Compound	Symmetry	Case	Method	Mean atomic volume [Å³ per atom]
ZrTi5	P-6m2	at 5 GPa	GGA-PBEsol	16.9
InGa3Te4	P3m1	-0.75% uniaxial strain along [1-100]	rVV10	32.8
LaZnSbS	P4/nmm	-	GGA-PBE	25.7
CrTi₂HfN₄	P2/m	under biaxial strain of +0.8% in the (001) plane	DFT-LDA	9.5
Tl2ClI	Amm2	-0.8% biaxial strain in the (001) plane	optB88-vdW	36.2
ordered Sn₀.₂₅Si₀.₇₅O₂	Pmm2	-	r2SCAN meta-GGA	8.9
Ti₃CN₂	P3̄m1	-	GGA-PBEsol	9.5
Ni₃GeSi₂	Pm	-2% strain applied along the [001] axis	GGA-PBEsol	11.8
BaAl₂TiO₆	I4̄2m	-	RPBE	11.4
AuAg2In	P-6m2	-	GGA-PBE	19.5
VNbCN	P3m1	-	r2SCAN meta-GGA	9.9
HfCoSi	F4̄3m	-	GGA-PBEsol	15.6